Within vdW-DF3-opt2, Al$_6$NbPt$_2$W$_3$ [R3m, #160] is found to have an electronic density of states near the Fermi level (within about 0.4 eV) of 0.369 states/eV per atom and an energy of mixing ΔE$_{mix}$ (reference states: W$_2$PtAl$_3$ and Nb$_2$PtAl$_3$, both in space group R$\bar{3}$m) of -16.99 meV per atom.